Q: What does r²SCAN+U+rVV10 shifted to the HSE06 gap give for Cl₆CoInK (space group C2)?
A: The refractive index in the long-wavelength limit is 1.72, the high-frequency dielectric constant is 2.97, the n(589 nm) is 1.75, the static electronic birefringence is 0.024, the refractive-index anisotropy at 589 nm is 0.027 and the Abbe number is 38.

Q: What does r²SCAN shifted to the HSE06 gap give for silicon (Si) (space group C2/m)?
A: The refractive index in the long-wavelength limit is 3.37, the high-frequency dielectric constant is 11.3, the n(589 nm) is 3.86, the static electronic birefringence is 0.144, the refractive-index anisotropy at 589 nm is 0.239 and the absorption threshold for vertical transitions at α = 1 μm⁻¹ is 2.21 eV.
When Si (Fd-3m) is measured, the refractive index is 3.5 (mid-infrared) and the electronic permittivity is 11.7 (from n squared).

Q: What does r²SCAN shifted to the HSE06 gap+SOC give for Bi₂Cs₄Zn (space group C222₁)?
A: The refractive index in the long-wavelength limit is 2.66, the high-frequency dielectric constant is 7.08, the n(589 nm) is 3.08, the static electronic birefringence is 0.618, the refractive-index anisotropy at 589 nm is 0.475 and the absorption threshold for vertical transitions at α = 1 μm⁻¹ is 1.21 eV.

Task: estimate the r²SCAN+rVV10 shifted to the HSE06 gap result for HNO₃ (space group P2₁/c).
Answer: refractive index in the long-wavelength limit 1.62, high-frequency dielectric constant 2.61, n(589 nm) 1.64, static electronic birefringence 0.164, refractive-index anisotropy at 589 nm 0.171 and Abbe number 42

Task: estimate the r²SCAN+rVV10 shifted to the HSE06 gap result for C₈H₂₀N₆O₄S₂ (space group P1̄).
Answer: refractive index in the long-wavelength limit 1.71, high-frequency dielectric constant 2.94, n(589 nm) 1.74, static electronic birefringence 0.261, refractive-index anisotropy at 589 nm 0.290 and Abbe number 35

Task: estimate the r²SCAN shifted to the HSE06 gap result for Na2MgSiO4 (space group Pc).
Answer: refractive index in the long-wavelength limit 1.53, high-frequency dielectric constant 2.35, n(589 nm) 1.55, static electronic birefringence 0.007, refractive-index anisotropy at 589 nm 0.007 and Abbe number 60
As measured, Na2MgSiO4 (isometric) has a refractive index of 1.523 (at 589 nm).

Q: What does r²SCAN shifted to the HSE06 gap give for NpO₆Ti₂ (space group C2/m)?
A: The refractive index in the long-wavelength limit is 2.16, the high-frequency dielectric constant is 4.68, the n(589 nm) is 2.22, the static electronic birefringence is 0.025, the refractive-index anisotropy at 589 nm is 0.027 and the Abbe number is 27.

Q: What does r²SCAN+rVV10 shifted to the HSE06 gap give for C₂₂H₁₄F₂ (space group P1̄)?
A: The refractive index in the long-wavelength limit is 1.86, the high-frequency dielectric constant is 3.47, the n(589 nm) is 1.94, the static electronic birefringence is 0.333, the refractive-index anisotropy at 589 nm is 0.395 and the Abbe number is 15.

Task: estimate the r²SCAN+rVV10 shifted to the HSE06 gap result for TiF4 (space group P-1).
Answer: refractive index in the long-wavelength limit 1.61, high-frequency dielectric constant 2.59, n(589 nm) 1.63, static electronic birefringence 0.079, refractive-index anisotropy at 589 nm 0.083 and Abbe number 48

Q: What does r²SCAN+rVV10 shifted to the HSE06 gap give for NaMn(SCN)₃·3H₂O (space group P3̄)?
A: The refractive index in the long-wavelength limit is 1.81, the high-frequency dielectric constant is 3.28, the n(589 nm) is 1.86, the static electronic birefringence is 0.187, the refractive-index anisotropy at 589 nm is 0.212 and the Abbe number is 23.

Q: What does r²SCAN shifted to the HSE06 gap give for CsH₈LaN₄ (space group Cc)?
A: The refractive index in the long-wavelength limit is 1.67, the high-frequency dielectric constant is 2.79, the n(589 nm) is 1.70, the static electronic birefringence is 0.033, the refractive-index anisotropy at 589 nm is 0.041 and the Abbe number is 30.

Task: estimate the r²SCAN+rVV10 shifted to the HSE06 gap result for As₂Cs₄S₅ (space group Cm).
Answer: refractive index in the long-wavelength limit 1.98, high-frequency dielectric constant 3.91, n(589 nm) 2.07, static electronic birefringence 0.148, refractive-index anisotropy at 589 nm 0.206 and Abbe number 12